Computed values

We ran PET-OMat-S (machine-learned potential) on the point defect V(Pt)⁰ (site 2 of 3) in orthorhombic FeCo4Pt5 in #47 (40-atom supercell, referenced to the pure elements) and found that its defect formation energy is 2.1 eV.
We ran DFT-PBEsol on a neutral Ge-on-Ga antisite in ZnGa2GeO6 in P-3m1 (40-atom cell, from the pure elements) and found that its defect formation energy is 1.4 eV.
We ran MACE-MPA-0 (machine-learned potential) on the point defect V(Cs)⁰ in tetragonal Cs2SeF2Cl4 in #139 (36-atom supercell, referenced to the pure elements) and found that its defect formation energy is 4.3 eV.
We ran rSCAN on the point defect V(S)⁰ in trigonal Mo2SSe2Te in #156 (24-atom supercell, referenced to the pure elements) (remark: doubtful: it includes the strain energy of another functional's geometry) and found that its defect formation energy is 3.5 eV.
We ran rVV10 on the point defect Vac(Mo)⁰ (site 2 of 2) in monoclinic VMo2NbS8 in #8 (24-atom supercell, referenced to the pure elements) (remark: doubtful: the cell, or its vacuum, may be too small for this result) and found that its defect formation energy is 4.5 eV.
We ran DFT-r2SCAN on the point defect V(Ge)⁰ (site 2 of 3) in monoclinic Ge3BiGaTe6 in #8 (33-atom supercell, referenced to the pure elements) (remark: doubtful: it includes the strain energy of another functional's geometry) and found that its defect formation energy is 0.6 eV.
When a neutral Co-on-Al antisite (next to 10 Al and 1 Fe) in FeCoAl12 in Amm2 (28-atom cell, from the pure elements) is calculated with PET-OMat-S (machine-learned potential), the defect formation energy is -0.9 eV.
We ran rev-vdW-DF2 on the point defect Ta(Ti)⁰ (site 1 of 2) in tetragonal Ti3Ta2NbRu6 in #139 (24-atom supercell, referenced to the pure elements) (remark: doubtful: it includes the strain energy of another functional's geometry) and found that its defect formation energy is 1.1 eV.
We ran rev-vdW-DF2 on the point defect V(Ti)⁰ (site 3 of 3) in monoclinic HfTi3C2Si2 in #6 (32-atom supercell, referenced to the pure elements) (remark: doubtful: it includes the strain energy of another functional's geometry) and found that its defect formation energy is 4.3 eV.
When a neutral Ga vacancy in Sc2ZrGaN in P4/mmm (40-atom cell, from the pure elements) is calculated with PET-MAD-S 1.6 (machine-learned potential), the defect formation energy is 3.7 eV.
We ran MS0 on a neutral Al vacancy (site 3 of 9) in InAl9Sb10 in P1 (40-atom cell, from the pure elements) (remark: doubtful: it includes the strain energy of another functional's geometry) and found that its defect formation energy is 3.2 eV.
When the point defect Al(i)⁰ in orthorhombic CaAl2Se4 in #66 (28-atom supercell, referenced to the pure elements) is calculated with MACE-MPA-0 (machine-learned potential), the defect formation energy is 1.7 eV.
We ran r2SCAN+SOC on a neutral H interstitial in Y3GeTe2 in P-3m1 (24-atom cell, from the pure elements) and found that its defect formation energy is 0.1 eV.
When the point defect V(Ge)⁰ (site 3 of 3) in monoclinic Sn2Ge3 in #12 (Ge-rich limit, 30-atom supercell) is calculated with DFT-HSE06 (remark: doubtful: it includes the strain energy of another functional's geometry), the defect formation energy is 2.0 eV.
When the point defect Ca(In)⁰ in tetragonal Ca2InBiN in #123 (30-atom supercell, referenced to the pure elements) is calculated with DFT-PBEsol, the defect formation energy is -2.0 eV.
We ran DFT-HSE06 on the point defect V(La)⁰ (14-fold site) in orthorhombic La3Pd in #63 (Pd-rich limit, 24-atom supercell) (remark: doubtful: it includes the strain energy of another functional's geometry) and found that its defect formation energy is 1.0 eV.
We ran DFT-r2SCAN on the point defect Ga(In)⁰ (site 1 of 2) in tetragonal In4GaAs5 in #119 (30-atom supercell, referenced to the pure elements) and found that its defect formation energy is 0.0 eV.
When the point defect V(F)⁰ (site 1 of 3) in cryolite (Na3AlF6) (40-atom supercell, referenced to the pure elements) is calculated with DFT-PBEsol, the defect formation energy is 6.6 eV.
When the point defect V(Se)⁰ (site 1 of 7) in rhombohedral Cd6HgSe7 in #160 (42-atom supercell, referenced to the pure elements) is calculated with r2SCAN+D3(BJ), the defect formation energy is 3.0 eV.
We ran DFT-PBEsol on a neutral O interstitial in NaAuO2 in P21/m (32-atom cell, from the pure elements) and found that its defect formation energy is 0.7 eV.
We ran GAM on a neutral Cu vacancy (next to 4 Cu, 4 Pd and 4 Pt) in Pt2PdCu3 in P4/mmm (54-atom cell, from the pure elements) (remark: doubtful: it includes the strain energy of another functional's geometry) and found that its defect formation energy is 1.4 eV.
We ran DFT-r2SCAN on the point defect Cu(Te)⁰ (next to 3 Cu and 1 In) in orthorhombic CuInTe2 in #31 (32-atom supercell, referenced to the pure elements) (remark: doubtful: a label or description may not fit the structure that was computed) and found that its defect formation energy is 2.0 eV.
We ran DFT-HSE06 on the point defect V(Ta)⁰ (site 2 of 3) in triclinic Ta3NbC in #2 (30-atom supercell, referenced to the pure elements) (remark: doubtful: it includes the strain energy of another functional's geometry) and found that its defect formation energy is 4.7 eV.
We ran DFT-r2SCAN on a neutral Sb vacancy in AuSnSb2 in I-42d (32-atom cell, from the pure elements) and found that its defect formation energy is 1.8 eV.